Computed values

Task: estimate the PET-OMat-S (machine-learned potential) result for the (101) surface of TaIr4Al5 (space group P4/mmm) (8.7 Å film).
Answer: surface formation energy 2.4 J m⁻²

Q: What does PET-MAD-S 1.6 (machine-learned potential) give for a B4CaV(11-20) slab (space group P6/mmm) (6.1 Å thin film)?
A: The surface formation energy is 2.2 J m⁻².